Computed values

Task: estimate the HISS result for a Pb dopant on a Zn site in zinc-blende ZnSe (net spin 1 μB at charge +1 and 0 μB at charge 0).
Answer: ΔQ (+1/0) 2.43 amu^½ Å and peak atomic displacement for the +1/0 charge-state pair 0.11 angstrom

Q: What does HSE06 give for interstitial C near the interface between nitrided SiO2 and the polar faces of 4H-SiC (5.6 Å into the amorphous SiO2 from interface 2, the C face, (000-1), of 4H-SiC against nitrided SiO2, bonded to 2 O + 1 Si at charge +2, bonded to 1 O + 2 Si at charge -2) (remark: one site in one model; a metastable level; includes a wider rearrangement of the stack; this method missed its lab check; includes rebonding)?
A: The ΔQ (+1/0) is 16.4 amu^½ Å.

Q: What does DD-r2SCAN give for Nb on Hf's site next to Si on Hf's site in monoclinic HfO2 [P21/c] (net spin 2 μB at charge -1 and 1 μB at charge -2, in a metastable form at charge -1) (remark: may be a broken-symmetry spin state)?
A: The ΔQ (-1/-2) is 1.47 amu^½ Å and the peak atomic displacement for the -1/-2 charge-state pair is 0.13 angstrom.

Q: What does HISS give for a P dopant on an O site in B4 ZnO (net spin 0 μB at charge +3 and 1 μB at charge +2, in a metastable form at charge +3) (remark: the same atoms are lower as another defect; it has rearranged away from the named sites; one charge is never the lowest (negative U))?
A: The ΔQ (+3/+2) is 17.42 amu^½ Å and the peak atomic displacement for the +3/+2 charge-state pair is 1.74 angstrom.

Task: estimate the HISS result for a complex of a vacant Ga site and a W dopant on an In site in InGaZnO4 [P2/m, monoclinic] (with its cations ordered, on the In site with 6 O neighbours at a mean 2.19 Å, net spin 1 μB at charge +1 and 0 μB at charge 0, in a metastable form at charge +1) (remark: the same atoms are lower as another defect).
Answer: ΔQ (+1/0) 4.75 amu^½ Å and peak atomic displacement for the +1/0 charge-state pair 0.24 angstrom

Q: What does r²SCAN give for Mg on Zr's site in monoclinic ZrO2 [P21/c] (net spin 1 μB at charge +1 and 0 μB at charge 0) (remark: the same atoms are lower as another defect)?
A: The ΔQ (+1/0) is 2.40 amu^½ Å and the peak atomic displacement for the +1/0 charge-state pair is 0.22 angstrom.

Q: What does r²SCAN give for a complex of a Ge dopant on a Si site and a B dopant on a Si site in low quartz (SiO2) (net spin 2 μB at charge +1 and 1 μB at charge 0, in a metastable form at charge 0) (remark: one charge would lose its carrier to a band)?
A: The ΔQ (+1/0) is 2.05 amu^½ Å and the peak atomic displacement for the +1/0 charge-state pair is 0.20 angstrom.

Q: What does HSE06 give for vanadium (V, which isn't a vacancy) on Si's site next to interstitial H in 4H-SiC [P63mc] (on the hexagonal site of Si, net spin 2 μB at charge 0 and 1 μB at charge -1, in a metastable form at charge 0)?
A: The ΔQ (0/-1) is 2.96 amu^½ Å and the peak atomic displacement for the 0/-1 charge-state pair is 1.54 angstrom.

Task: estimate the r²SCAN result for an Al-vacancy complex in diamond (C) (net spin 2 μB at charge -1 and 1 μB at charge -2).
Answer: ΔQ (-1/-2) 0.17 amu^½ Å and peak atomic displacement for the -1/-2 charge-state pair 0.02 angstrom

Q: What does HSE06 give for a vacant Ti site in tetragonal SrTiO3 (net spin 1 μB at charge -1 and 0 μB at charge -2, in a metastable form at charge -1) (remark: one charge is never the lowest (negative U); depends on the cell's size; may include a distortion of the host itself)?
A: The ΔQ (-1/-2) is 3.33 amu^½ Å and the peak atomic displacement for the -1/-2 charge-state pair is 0.28 angstrom.

Q: What does HISS give for a C dopant on an O site in hexagonal La2O3 (net spin 1 μB at charge +3 and 2 μB at charge +2, in a metastable form at charge +3) (remark: one charge is never the lowest (negative U))?
A: The ΔQ (+3/+2) is 3.20 amu^½ Å and the peak atomic displacement for the +3/+2 charge-state pair is 0.15 angstrom.

Task: estimate the DD-r2SCAN result for a W dopant on an Al site in corundum (Al2O3) (net spin 2 μB at charge -1 and 1 μB at charge -2) (remark: one charge is never the lowest (negative U); a lower state was found).
Answer: ΔQ (-1/-2) 5.77 amu^½ Å and peak atomic displacement for the -1/-2 charge-state pair 0.53 angstrom